Calculated properties

r²SCAN gives neutral Cu at an interstitial site in tetragonal magnesium indium selenide (MgIn2Se4) [P-42m] (relative to the pure elements, supercell of 28 atoms) a formation energy of 1.0 eV.
r²SCAN predicts that orthorhombic AlNiIrY2(100) surface [Imm2] (8.3 Å slab) has a density of states within about 0.2 eV of the Fermi level of 0.807 states/eV per atom.
HSE predicts that monoclinic Ba2GeNAs [P21/m] has a calculated band gap of 0.5 eV.
r²SCAN predicts that a neutral Pd vacancy (next to 6 Ag and 6 Pd) in tetragonal Ag4Pd5 [I4/mmm] (27-atom supercell, Ag-rich conditions) has a formation energy of 1.1 eV.
r²SCAN gives trigonal Cs3F2Cl(10-10) surface [P-3m1] (7.6 Å slab) an electron affinity of 0.8 eV.
r²SCAN gives a (001) film of FeCo6Ni2 (about 10 Å thick (on the ordered crystal's own axes)) a magnetic moment of 1.7 μB per atom.
PET-OMAD-S (machine-learned potential) gives a neutral W-on-Mo antisite defect (14-fold site) in tetragonal Mo2WTa3N4 [P4mm] (relative to the pure elements, supercell of 40 atoms) a formation energy of 0.4 eV.
r²SCAN+D3(BJ) gives the (11-20) surface of HfTaCN [P3m1] (7.7 Å film) a surface energy of 3.7 J/m².
mBEEF predicts that orthorhombic MgHN(110) surface [Ama2] (8.8 Å slab) has an electron affinity of 2.3 eV.
GGA-PBEsol gives tetragonal Pt5TiMg4(110) surface [P4/mmm] (8.3 Å slab) a surface energy of 1.7 J/m².
r²SCAN predicts that a neutral Pd-on-Se antisite defect in a sheet of palladium selenite (PdSeO3) (periodic cell with 40 atoms) (remark: doubtful) has an ionization energy of 5.4 eV.
LDA gives tetragonal Pt2MnTa(100) surface [I4/mmm] (3.9 Å slab) (remark: doubtful) a density of states within about 0.2 eV of the Fermi level of 1.058 states/eV per atom.
r²SCAN predicts that Li2YLuPt2Ge2 [P-4m2] has an energy of mixing from LiLuPtGe and LiYPtGe in the F-43m structure of 0.29 meV/atom.
r²SCAN+D3(BJ) gives trigonal RhRb2F6(11-20) surface [P-3m1] (8.8 Å slab) (remark: doubtful: it includes the strain energy of another functional's geometry) a surface energy of 0.4 J/m².
r²SCAN predicts that the (10-10) surface of NiAs-type NbS [P63/mmc] (16.9 Å film) has a surface energy of 0.8 J/m².
GGA-PBEsol gives monoclinic BiMnCa2O6 [C2/m] (remark: not the ground state) a lowest optical phonon at the zone centre (negative if imaginary) of -51.15 cm⁻¹.
r²SCAN gives a neutral Sb vacancy (site 6 of 7) in rhombohedral Al6GaSb7 [R3m] (periodic cell with 42 atoms) a net spin moment of the cell of 1 μB and a largest spin moment on one atom of 0.148 μB.
SOGGA gives hexagonal Pd2Ge a density of states within about 0.4 eV of the Fermi level of 0.236 states/eV per atom.
OFR2 predicts that a freestanding sheet of rhombohedral Hf2PSe2 [R-3m] (1-layer) has a density of states within about 0.2 eV of the Fermi level of 0.311 states/eV per atom.
GGA-PBEsol predicts that monoclinic Zn2Au2LaLi [C2/m] has a density of states within about 0.4 eV of the Fermi level of 0.520 states/eV per atom, a shear modulus (Hill average) of 20.92 GPa, a Young's modulus (Hill average) of 57.80 GPa, a Poisson's ratio (Hill average) of 0.381, a longitudinal speed of sound in a polycrystal of 3.362 km/s and a transverse speed of sound in a polycrystal of 1.473 km/s.
HSE12s predicts that monoclinic VTa3Hf2C6(100) surface [C2/m] (9.4 Å slab) has a density of states within about 0.2 eV of the Fermi level of 0.328 states/eV per atom.
r²SCAN gives Au substituting for Zn (site 2 of 6) in MgZn6Se5Te2 [R3m] (1 in 18) (remark: doubtful: the moment doesn't fit the electron count, so bands are partly filled on this k-mesh) a calculated widest gap near the Fermi level of 0.275 eV and a calculated gap between filled and empty levels of 0.000 eV.
rev-vdW-DF2 gives monoclinic W4Se3Te5 [Cm] a formation energy of -0.2 eV per atom.
HSE gives rhombohedral K3Cs3Te2SSe3 [R3] a volume of 43 Å³ per atom.